Computed values

compound	system	method	remark	calculated average energy of the next-to-lowest majority-spin dopant-induced band in the gap, from the valence band edge [eV]	calculated minimum energy of the second-lowest majority-spin defect band within the gap, measured from the valence-band edge [eV]	calculated maximum energy of the second-lowest majority-spin in-gap impurity band above the VBM [eV]	occupation of the second majority-spin in-gap impurity band counted up from the lowest [%]	share on O of the second-lowest majority-spin impurity band in the gap [%]	percentage of the second-lowest-energy majority-spin dopant-induced gap band residing on atoms next to oxygen [%]
BAs (F-43m) with 3.12% of the As atoms replaced by O (1.1×10²¹ cm⁻³)	periodic impurities in the neutral charge state, lattice vectors from r2SCAN before doping, defect point group C_2v, SOC off	TASK on r2SCAN geometries	not checked against measurements; another form is close in energy, and other methods may prefer it	0.82	0.62	1.02	0.0	3	50